Simulation summary

Q: What does PBE give for C2 Mo3 N2 Nb1 [P3m1, no. 156] (remark: without LO-TO splitting)?
A: The top zone-centre optical mode is 688 cm-1.